{"formula": "triclinic ordered Si2.25Ge0.75N4", "sg": "P1, no. 1", "case": "-1.5% biaxial strain parallel to (100)", "xc": "r²SCAN", "energy relative to the unstrained cell [meV/atom]": 7.319, "mean in-plane stress, positive in tension [GPa]": -7.243}
{"formula": "orthorhombic ordered TaAs0.5P0.5", "sg": "Imm2, no. 44", "case": "-0.8% biaxial strain parallel to (100)", "xc": "MACE-MPA-0 (machine-learned potential)", "volume [Å³/atom]": 16.3}
{"formula": "hexagonal ScFe3Mn3Sn6", "sg": "P6mm, no. 183", "case": "+1.5% biaxial strain parallel to (0001)", "xc": "GGA-PBE", "strain normal to the (0001) plane [%]": -0.653}
{"formula": "tetragonal TiVO4", "sg": "I-4m2, no. 119", "case": "+1.2% axial strain in the [001] direction", "xc": "HSE", "net magnetic moment [μB/atom]": 0.17}
{"formula": "L10 FeNi", "case": "under biaxial strain of +2% in the (001) plane, other dimensions fixed", "xc": "RPBE", "calculated band gap [eV]": 0.00}
{"formula": "anti-Ruddlesden-Popper Ba4Sb2O", "sg": "I4/mmm", "case": "+1.5% uniaxial strain along [110]", "xc": "r²SCAN", "mean transverse strain [%]": -0.368}
{"formula": "monoclinic PdAu3", "sg": "C2/m, no. 12", "case": "+0.8% biaxial strain parallel to (100)", "xc": "GGA-PBE", "lattice constant a [Å]": 9.479, "lattice constant b [Å]": 2.989, "lattice constant c [Å]": 9.986, "density [g/cm³]": 16.69, "mean distance to the nearest neighbour [Å]": 2.858, "shortest distance from Pd to its first shell of neighbours [Å]": 2.856}
{"formula": "hexagonal cadmium telluride", "sg": "P63/mmc, no. 194", "observed": "CdTe (F-43m): formation enthalpy = -92.5 kJ/mol (single crystal, 298 K)", "xc": "GGA-PBE", "formation energy [eV/atom]": -0.25}
{"formula": "KLaSn2O6", "sg": "P4/mmm", "xc": "GGA-PBE", "bulk modulus [GPa]": 141}
{"formula": "monoclinic Re4S4SeTe3", "sg": "Pm, no. 6", "xc": "PBE+D3(BJ)", "volume [Å³/atom]": 20.1}
{"formula": "trigonal NbZrCrN3", "sg": "P3m1, no. 156", "xc": "GGA-PBE", "formation energy [eV/atom]": -1.01}
{"formula": "tetragonal lithium tantalate", "sg": "P4/mbm, no. 127", "observed": "LiTaO3 (R3c): longitudinal speed of sound = 6.16 km/s, transverse speed of sound = 3.6 km/s; LiTaO3 (trigonal, R3c): Poisson's ratio = 0.207 (298 K, Hill average of measured adiabatic single-crystal elastic constants), Debye temperature = 527.6 K (298 K, from elastic constants, Hill average of single-crystal elastic constants)", "xc": "PET-OMAD-S+D3(BJ) (machine-learned potential)", "elastic constant C44 [GPa]": 64.47, "Poisson's ratio (Hill average)": 0.239, "longitudinal speed of sound in a polycrystal [km/s]": 6.513, "transverse speed of sound in a polycrystal [km/s]": 3.814, "elastic Debye temperature [K]": 564.6}
{"formula": "trigonal Li2MnN2", "sg": "P-3m1, no. 164", "case": "-1.5% axial strain in the [1-100] direction", "xc": "optB86b-vdW+U", "calculated band gap [eV]": 0.78}
{"formula": "Mg4MnO6", "sg": "R-3c", "xc": "PBE+U", "largest spin moment on one atom [μB]": 3.020}
{"formula": "rhombohedral InVGe2", "sg": "R3m, no. 160", "xc": "revPBE", "density of states within about 0.2 eV of the Fermi level [states/eV per atom]": 0.556, "mean Fermi velocity [10⁵ m/s]": 3.737}
{"formula": "tetragonal ordered Sn0.5Si0.5O2", "sg": "I-4m2, no. 119", "xc": "MACE-MPA-0 (machine-learned potential)", "formation energy [eV/atom]": -2.11}